First-principles data

Fe4Pt3Ag2 (space group C2/m) by HSE06 hybrid DFT => density of electronic states g(E) within roughly 0.2 eV on either side of the Fermi level 0.213 states/eV per atom, spin polarisation near the Fermi level 5.13 %, maximum local spin moment 3.408 μ_B
Ir2Ni (space group P-3m1), (11-20) plane strained biaxially by +1.5% by HSE06 hybrid DFT => atomic volume 13.3 Å³ per atom
ZrAl2 (space group P6222) by DFT (PBEsol) => atomic volume 18.8 Å³ per atom
Fe2Au5Si (space group Pbam) by r2SCAN+rVV10 (remark: not the ground state) => E_f 0.16 eV per atom
Nb8AlCr3Mo4 (space group Pm-3m) by r2SCAN meta-GGA => atomic volume 16.0 Å³ per atom
CuC2N3 (space group Cmcm) by DSH => calculated min. direct gap 5.542 eV
MnFe8Pt (space group Cmmm) by DFT (PBEsol) => cell parameter a 4.052 Å, cell length b 20.04 Å, lattice parameter c 2.859 Å, ρ_calc 9.966 g/cm3, mean nearest-neighbor separation 2.414 Å
Mn6InGa3Al2 (space group Cm) by PBEsol+SOC => calculated electronic band gap 0.00 eV
Ca2N2Br (space group C2/c), (010) plane strained biaxially by +1% by DFT (PBEsol) => atomic volume 17.7 Å³ per atom
SrCaAu2In2 (space group P-3m1) by OFR2 => atomic volume 24.9 Å³ per atom
alpha-rhombohedral B, (11-20) plane strained biaxially by +1.6% by DFT-LDA => orientationally averaged effective hole mass (harmonic average) 0.304 m0; vs expt.: unstrained B (β-rhombohedral, R-3m): hole mass 1.8 m_e
BaOsFeO6 (space group P312) by r2SCAN meta-GGA => total magnetic moment per atom 0.22 μB per atom
MgBeZn2Se4 (space group Fmm2) by HSE06 hybrid DFT => atomic volume 22.1 Å³ per atom
Hg2Be3Se3Te2 (space group Cm), under uniaxial strain of +2% in the [010] direction by HSE06 hybrid DFT => maximum distance from Be to its first-shell neighbors 2.486 Å, mean transverse strain ε_trans -0.510 %
ZrScZn4 (space group P63mc) by PET-OMAD-S (machine-learned potential) => elastic stiffness c44 47.08 GPa, isotropic Poisson ratio (VRH) 0.280, longitudinal wave speed c_L in a polycrystal 4.848 km/s, polycrystalline shear wave velocity 2.678 km/s, θ_D from the mean sound velocity 352.0 K
Ti3Mo5 (space group Imm2) by optB88-vdW => calculated electronic band gap 0.00 eV
WCoPt6 (space group Fmmm) by EAM (force field) => isotropic shear modulus μ (Hill approximation) 60.73 GPa, E_Hill 168.9 GPa, isotropic Poisson ratio (VRH) 0.391, longitudinal wave speed c_L in a polycrystal 4.125 km/s, polycrystalline shear wave velocity 1.748 km/s, θ_D from the mean sound velocity 239.9 K
LiCdAlTe3 (space group Cm) by PET-MAD-S 1.6 (machine-learned potential) => E_f -0.76 eV per atom
BiSF (space group P63mc) by DFT-LDA (remark: doubtful: it includes the strain energy of another functional's geometry) => relative energy E_rel (reference: Pnma structure) 61.77 meV/atom
WRh2Al (space group P4/mmm), (100) plane strained biaxially by +2%, remaining dimensions unchanged by HSE06 hybrid DFT => density of electronic states g(E) within roughly 0.2 eV on either side of the Fermi level 0.212 states/eV per atom, average band velocity magnitude at E_F 8.408 10⁵ m/s, E(ε) − E(0) 21.36 meV/atom, ⟨σ_∥⟩ (tension positive) 11.96 GPa
HfFeBC (space group P4/nmm) by OFR2 (remark: not the ground state) => total magnetic moment per atom 0.31 μB per atom
MnIrPt6 (space group I4/mmm) by DFT (PBEsol) => ρ_calc 20.03 g/cm3, mean nearest-neighbor separation 2.748 Å, cell parameter a 5.505 Å, lattice parameter c 7.758 Å, avg. NN distance at the Ir site (12 neighbors) 2.749 Å
Cs2PtIClBr2 (space group Pm) by r2SCAN meta-GGA => θ_D from the mean sound velocity 108.3 K
Pd2CuIn (space group P4/mmm) by SCAN (remark: doubtful) => average band velocity magnitude at E_F 6.213 10⁵ m/s